| formula | case | method | result |
|---|---|---|---|
| gaseous ReO3Cl⁺ | doublet, cation of: chlorotrioxorhenium | ωB97X-D3(BJ) | minimum Re–O distance between central atom and ligand 1.659 angstrom; center-to-ligand d_max(Re–O) 1.832 angstrom; d(Re–Cl) 2.164 angstrom; Cl-Re-O bond angle (min.) 110 degrees; θ_max(Cl–Re–O) 113 degrees; minimum O-Re-O angle 107 degrees |
| gaseous ReO3Me⁻ | doublet, anion of: methyltrioxorhenium | ωB97X-D3(BJ) | minimum Re–O distance between central atom and ligand 1.732 angstrom; center-to-ligand d_max(Re–O) 1.775 angstrom; d(Re–C) 2.107 angstrom; C-Re-O bond angle (min.) 93 degrees; θ_max(C–Re–O) 107 degrees; minimum O-Re-O angle 111 degrees |
| gaseous ReO(OH)⁻ | doublet, anion of: hydroxooxorhenium | ωB97X-D3(BJ) | minimum Re–O distance between central atom and ligand 1.703 angstrom; center-to-ligand d_max(Re–O) 1.922 angstrom; θ(O–Re–O) 164 degrees |
| gaseous ReO3(OEt) | - | PBE0-D3(BJ) | shortest Re–O bond distance between the central atom and a ligand 1.692 angstrom; maximum Re-O distance between the central atom and its ligands 1.835 angstrom; IAO net atomic charge on the central rhenium atom 2.10 e; QTAIM charge on the central Re 2.94 e |
| gaseous ReO(OMe)⁻ | doublet, anion of: methoxooxorhenium | ωB97X-D3(BJ) | minimum Re–O distance between central atom and ligand 1.708 angstrom; center-to-ligand d_max(Re–O) 1.889 angstrom; θ(O–Re–O) 177 degrees |